Compound; Space group; Functional; Result
tetragonal vanadium bromide VBr₄; No. 111; r²SCAN+U+rVV10; cell volume per atom 33.5 Å³ per atom
rhombohedral intermetallic TaRu₃; No. 166; DFT-r2SCAN; calculated energy gap including spin-orbit interaction 0.00 eV
orthorhombic cesium beryllium zirconium selenide Cs₂BeZrSe₄; No. 70; r²SCAN+rVV10; "energy above hull (E_hull) 64 meV/atom; cohesive energy 4.18 eV per atom; theoretical density 4.16 g cm⁻³"
CoRhAsO6; P-31c; r²SCAN+U; "Co 3d orbital occupancy per atom 7.1; Co 3d-band center vs. EF (occupied states) -3.14 eV; Rh 4d orbital occupancy per atom 6.8; Rh 4d-band center vs. EF (occupied states) -3.64 eV; As 4s orbital occupancy per atom 0.7; As 4s-band center vs. EF (occupied states) -9.88 eV"
tetragonal intermetallic Ba₉Al₄; No. 87; DFT-r2SCAN; site-projected magnetic moment of Al 0.13 Bohr magnetons
Y3Ga5SiO14; P3; DFT-r2SCAN; "calculated dE_g^dir/d ln V -5.74 eV; bulk modulus B 142 GPa"
orthorhombic hafnium titanium selenide HfTi₂Se; No. 63; DFT-r2SCAN; "electric field gradient (EFG) Vzz at hafnium nuclei 23.0 ×10²¹ V/m²; η of the EFG at Hf 0.05; absolute value of eQV_zz/h at the hafnium nucleus 1873 MHz; max. NQR freq. (Hf) 401 MHz; electric field gradient (EFG) Vzz at titanium nuclei -2.46 ×10²¹ V/m²; η of the EFG at Ti 0.00"
orthorhombic intermetallic Y₃Co₃Al; No. 63; DFT-r2SCAN; "plasma energy 2.52 eV; r.m.s. Fermi speed 2.94 ×10⁵ m/s; interconnect figure of merit ρλ 25.5 ×10⁻¹⁶ Ω m²; minimum plasma energy ħω_p 1.82 eV; maximum plasma frequency 3.33 eV; ρλ product along the best axis 15.6 ×10⁻¹⁶ Ω m²"